DFT results

formula	space group	method	mean electron mass [electron masses]
Sb6Se4S2Te3	P-1	rev-vdW-DF2	0.13